Computed values

r²SCAN+rVV10 gives Bi4HgSe7 (C2/m) a computed VBM–CBM gap of 0.78 eV.
r2SCAN gives BGaMo (Cmcm, orthorhombic) a formation enthalpy of -0.32 eV per atom.
r2SCAN gives MgN3Zr2 (C2/c, monoclinic) a ρ of 5.94 g/cm^3, an energy relative to competing phases of 16 meV per atom, an E_coh of 6.30 eV per atom and a total DOS at the Fermi energy of 0.22 per eV per atom.
r2SCAN predicts that BaO8P2Te (C2, monoclinic) has a ρ of 4.44 g/cm^3 and an E_coh of 5.12 eV per atom.
PBEsol gives PbClF (F-43m) a formation enthalpy of -1.61 eV per atom. In experiments on PbClF (P4/nmm), the formation enthalpy is -534.7 kJ/mol (298 K).
r2SCAN gives AsGe (I4mm, tetragonal) a formation enthalpy of 0.09 eV per atom.
PBE, from the optical spectrum predicts that tetragonal CuZr2 (wavelength: 633, thickness: 10) has a plasma frequency of the Drude term of 3.96 eV.
r²SCAN+rVV10 gives F6SiTl2 (P-3m1, trigonal) a net magnetic moment μ of 0.00 μ_B/atom.
PBEsol predicts that MgPd2Sn2 (P-4m2) has a computed VBM–CBM gap of 0.00 eV.
HSE06+D3 predicts that BrITe2 (C2/m, monoclinic) has a formation enthalpy of -0.13 eV per atom.
r²SCAN+rVV10 gives cadmium thiogallate (CdGa2S4) a formation enthalpy of -0.84 eV per atom.
r²SCAN, of the electrons alone, at long wavelengths predicts that BaBeGeO4 (I-4, tetragonal) has a refractive index of 1.726 and a double refraction of 0.011.
r²SCAN+rVV10 predicts that TaI3F6 (P1) has an atomic volume of 24.0 Å3/atom.
vdW-DF3-opt2 gives HLiMoN2 (P3m1, trigonal) a formation enthalpy of -0.67 eV per atom.
r²SCAN+rVV10 predicts that Cs2HfO3 (Cmcm, orthorhombic) has an atomic volume of 21.0 Å3/atom.
HSE06 predicts that GaSe (Pnnm, orthorhombic) has a net magnetic moment μ of 0.00 μ_B/atom.
a learned potential, quasi-harmonic to first order, on a structure that the potential relaxed and DFT didn't gives ilmenite CoMnO3 a thermal expansion coefficient along the c axis at 300 K from a machine-learned potential of 8.5 ppm/K.
HSE06 gives F6Na2Pb (P-31m, trigonal) a computed lowest direct bandgap of 5.68 eV.
r2SCAN predicts that strontianite (CO3Sr) (Pnma, orthorhombic) has a net magnetic moment μ of 0.00 μ_B/atom.
r²SCAN+rVV10 predicts that O6TeTl2 (P321, trigonal) has a formation enthalpy of -1.02 eV per atom.
r2SCAN gives As2BeCa (P21/m, monoclinic) a net magnetic moment μ of 0.00 μ_B/atom.
r²SCAN, of the electrons alone, at long wavelengths gives KIO2F2 (P21) a double refraction of 0.095 and a refractive index of 1.653. Experimentally, KIO2F2 (Pca21) has a refractive index of 1.554 (at 1064 nm, least principal value).
r2SCAN predicts that Ag3PS4 (I-42m, tetragonal) has an electronic part of the relative permittivity at the r²SCAN level of 6.60.
r2SCAN predicts that WC-type TeZr has a ρ of 7.49 g/cm^3, an energy relative to competing phases of -38 meV per atom, an E_coh of 5.02 eV per atom and a total DOS at the Fermi energy of 0.12 per eV per atom.